{"compound": "the reaction MoH2Cp2* → MoHCp2* + H* on Mo(110) precovered with 4.6 NH per nm²", "system": "1.75 nm² cell", "method": "harmonic transition-state theory on RPBE//rev-vdW-DF2", "remark": "an adsorbate's ring lies on the surface, and has nearly left its metal; may be too fast, as any rise to the separated fragments isn't counted", "log10 k_fwd (s⁻¹) at 200 °C": 12.0, "log10 k_fwd (s⁻¹) at 300 °C": 12.2, "log10 k_fwd (s⁻¹) at 400 °C": 12.4}
{"compound": "polar Pca2₁ HfO2 containing Sr on 6.25% of cation sites together with compensating O-site vacancies on 3.12% of O sites", "system": "(001)-oriented film at 0% epitaxial strain, biaxial, one Hf30Sr2O62 special quasirandom structure, uniform switching through the Pbcm phase, oxygen ions passing through the cation planes", "method": "r²SCAN", "remark": "the same calculation in r2SCAN+rVV10 missed its lab check; real films switch at far lower fields", "forward intrinsic coercive field (maximum-slope estimate from the switching path) [MV/cm]": 19.1, "homogeneous-switching coercive field from the path's steepest slope, backward [MV/cm]": 19.1}